First-principles data

Calculations on Co3Ni3N2 (P312) (2 + 2 superlattice) with PBEsol yield a density of states within about 0.4 eV of the Fermi level of 0.986 states/eV per atom, a spin polarisation near the Fermi level of -27.27 % and a largest spin moment on one atom of 0.767 μB.

Calculations on In2Ca (No. 227) with r²SCAN yield a density of states within about 0.4 eV of the Fermi level of 0.448 states/eV per atom.

With rev-vdW-DF2, we obtain for Zr2Br3Cl3 (No. 189) (remark: doubtful) a density of states within about 0.4 eV of the Fermi level of 0.293 states/eV per atom.

Calculations on Re4S2Se5Te (No. 156) with PBEsol yield a density of states within about 0.4 eV of the Fermi level of 0.685 states/eV per atom.

Calculations on ZrTiN2 (No. 12) with PBE yield a density of states within about 0.4 eV of the Fermi level of 0.412 states/eV per atom.

With r²SCAN+rVV10, we obtain for PdPtGe2 (No. 31) a density of states within about 0.4 eV of the Fermi level of 0.274 states/eV per atom.

With PBE, we obtain for PtCoFe (No. 107) a density of states within about 0.4 eV of the Fermi level of 1.054 states/eV per atom, a spin polarisation near the Fermi level of -53.01 % and a largest spin moment on one atom of 2.841 μB.

With revPBE, we obtain for Pd2GeSi (No. 31) a density of states within about 0.4 eV of the Fermi level of 0.299 states/eV per atom.

With PBE, we obtain for PrSbTe (No. 129) a density of states within about 0.4 eV of the Fermi level of 2.645 states/eV per atom, a spin polarisation near the Fermi level of 90.77 % and a largest spin moment on one atom of 1.976 μB.

With LDA (VWN), we obtain for Ni6MoSn (No. 25) ((1+1) SL) a density of states within about 0.4 eV of the Fermi level of 0.828 states/eV per atom.

With RPBE, we obtain for Heusler SnAg2Li a density of states within about 0.4 eV of the Fermi level of 0.227 states/eV per atom.

Calculations on Zr2CN (P-3m1) (1 + 1 superlattice) with PBEsol yield a density of states within about 0.4 eV of the Fermi level of 0.339 states/eV per atom.

With WC, we obtain for PdNiGeSi (No. 6) ((1+1) SL) a density of states within about 0.4 eV of the Fermi level of 0.308 states/eV per atom.

Calculations on VTiGe2 (No. 71) with r²SCAN yield a density of states within about 0.4 eV of the Fermi level of 0.570 states/eV per atom.

With LDA, we obtain for 1T-TiSe2 (P-3m1) a density of states within about 0.4 eV of the Fermi level of 0.349 states/eV per atom.

Calculations on NiCoFeMn (No. 47) ((2+2) SL) with PBEsol yield a density of states within about 0.4 eV of the Fermi level of 1.193 states/eV per atom, a spin polarisation near the Fermi level of -20.08 % and a largest spin moment on one atom of 2.893 μB.

Calculations on CaSrN (No. 10) ((1+1) SL) with r²SCAN+D3(BJ) yield a density of states within about 0.4 eV of the Fermi level of 0.285 states/eV per atom.

With LDA, we obtain for Zr3Hf3C2N2 (No. 146) ((1+1) SL) a density of states within about 0.4 eV of the Fermi level of 0.571 states/eV per atom.

With PBE, we obtain for AlZrHfAsTe2 (No. 115) ((2+2) SL) a density of states within about 0.4 eV of the Fermi level of 0.251 states/eV per atom.

Calculations on NiCoSi2Ge2 (No. 123) ((2+2) SL) with PBE yield a density of states within about 0.4 eV of the Fermi level of 0.276 states/eV per atom.

Calculations on Co2CaSrO4 (No. 123) ((1+1) SL) with revTPSS yield a density of states within about 0.4 eV of the Fermi level of 0.628 states/eV per atom, a spin polarisation near the Fermi level of -71.60 % and a largest spin moment on one atom of 1.792 μB.

Calculations on Al4Ba (No. 139) with r²SCAN+rVV10 yield a density of states within about 0.4 eV of the Fermi level of 0.252 states/eV per atom.

With PBE, we obtain for PbSnP2 (No. 13) ((2+2) SL) a density of states within about 0.4 eV of the Fermi level of 0.161 states/eV per atom.

With PBE, we obtain for TaSnSe2S2 (Pm) (1 + 1 superlattice) a density of states within about 0.4 eV of the Fermi level of 0.319 states/eV per atom.